DFT results

Task: estimate the hybrid DFT (HSE06) result for a lead-for-aluminum substitution in LaAlO3 glass (remark: this method failed its lab check; a learned potential made the glass).
Answer: site-to-site standard deviation of the ε(+1/0) transition level relative to the valence band maximum 0.21 eV, site-to-site standard deviation of the ε(0/-1) transition level relative to the valence band maximum 0.20 eV and site-to-site standard deviation of the ε(+1/-1) transition level relative to the valence band maximum 0.17 eV

Task: estimate the hybrid DFT (HSE06) result for a niobium-for-silicon substitution in SiN1.333 glass (remark: this method failed its lab check in oxides; a learned potential made the glass).
Answer: site-to-site standard deviation of the ε(+1/0) transition level relative to the valence band maximum 0.28 eV, site-to-site standard deviation of the ε(0/-1) transition level relative to the valence band maximum 0.35 eV and site-to-site standard deviation of the ε(+1/-1) transition level relative to the valence band maximum 0.15 eV